With DFT (LDA), we obtain for monoclinic Zr3HfSe2Te6 (P2/m) a calculated band gap of 0.00 eV.